Calculated properties

Crystal & System & Theory & Remark & Transition level below conduction band (+1/-1) [eV] \\
\hline
N occupying the oxygen site in a-InGaZnO$_4$ & at an O site originally bonded to Ga at 1.93 Å, Zn at 1.95 Å, Ga at 1.97 Å & HSE06 hybrid DFT & a learned potential made the glass; not checked against measurements, and a related check on crystals missed; the RPA puts such levels lower in energy; one site in one model; includes a lasting rearrangement of the glass & 0.64 \\